crystal, symmetry, system, method, remark, mean electron effective mass [electron masses]
CuFeBr2I2, P1, -1% biaxial strain in the (010) plane, HSE06 hybrid DFT, doubtful, 6.73